r²SCAN with the gap of HSE06, with independent particles predicts that B22 P3 Se4 (space group P-3m1, trigonal) has a highest principal refractive index n_max (λ → ∞) of 2.63 and a WDD single-effective-oscillator energy Eo of 7.4 eV.
r2SCAN predicts that a (110) slab of Ge1 Nb3 (space group P42/n, tetragonal) has a WF of 3.69 eV.
HSE06, with r²SCAN's spin-orbit correction predicts that Ge2TeSe (space group R3m) (wavelength: 1280, thickness: 2500, diameter: 30, bias: 5, gap: HSE06, bands: semilocal) has a calculated band gap energy Eg of the photodiode material of 0.62 eV.
Boltzmann equation in r²SCAN predicts that Be1 S2 Zn1 (space group P-4m2, tetragonal) (temperature: 300, grain: 20) has a Tr(κL)/3 at 300 K from DFT (r2SCAN) and the Boltzmann transport equation of 27.65 W m⁻¹ K⁻¹, a smallest eigenvalue of the κL tensor at 300 K (r2SCAN-BTE) of 20.79 W m⁻¹ K⁻¹, an anisotropy factor κ_lat(max)/κ_lat(min) at T = 300 K from the BTE with the r2SCAN meta-GGA of 1.49, an average phonon broadening relative to mode frequency at 300 K from the BTE with the r2SCAN functional of 0.61 %, a coherence fraction κC/(κP + κC) at 300 K from r2SCAN BTE calculations of 0.26 % and a direction-averaged κL (r2SCAN, 300 K, 20 nm grains) of 6.3 W m⁻¹ K⁻¹.
HSE06 gives Ca1 Mg1 O18 Sn5 Sr3 Y2 (space group P21/m, monoclinic) a mass density of 6.13 g/cm3 and an E_hull (compound itself excluded from the hull) of 94 meV/atom.
r2SCAN predicts that Zn4B6O13 (space group I-43m) has a ΔHf of -2.31 eV per atom.
r2SCAN predicts that Ir5 Li3 Ni1 Zn1 (space group Cm, monoclinic) has a K0 of 191 GPa.
HSE06 gives CaH2 (space group P42/mnm) a calculated minimum direct energy gap of 4.06 eV.